First-principles data

Calculations on HF assisted by trifluoroacetic acid at T = 230 °C and P = 10000 Pa with B3LYP-D3(BJ) saddle energies with OrbMol vibrations in Eyring rates (remark: the pressure is the additive's, beside 1,000 Pa of HF) yield a relative contribution of the additive-assisted pathway to the total nitride etch rate of 0.99, a log10 of the nitride etch rate in nm/min of -1.11 and a log10 of the selectivity toward nitride of 5.01. With B3LYP-D3(BJ) saddle energies with OrbMol vibrations in Eyring rates, we obtain for HF with O=C(O)C(F)Cl, 245 °C, 20000 Pa (remark: the pressure is the additive's, beside 1,000 Pa of HF) a relative contribution of the additive-assisted pathway to the total nitride etch rate of 0.98, a log10 of the nitride etch rate in nm/min of -1.28 and a log10 of the selectivity toward nitride of 4.49.